Computed values

- CF2 on fluorinated α-Al2O3(0001), terminal F density 5.1 nm⁻², bridging F density 5.1 nm⁻², coverage 0.73 per nm², intact: r2SCAN+rVV10 min. d(C–Al), adsorbate C to surface Al 2.13 angstrom, largest change in C-F bond length on adsorption -0.031 angstrom
- CH3N(CH3)CH2CH2 adsorbed on Al-terminated Ni2Al3(10-11): rev-vdW-DF2 minimum bond length from adsorbed-species carbon to surface aluminum 2.03 angstrom, minimum bond length from adsorbed-species nitrogen to surface aluminum 2.16 angstrom, intra-adsorbate C–C bond length 1.52 angstrom, maximum C–N bond distance in the adsorbate 1.51 angstrom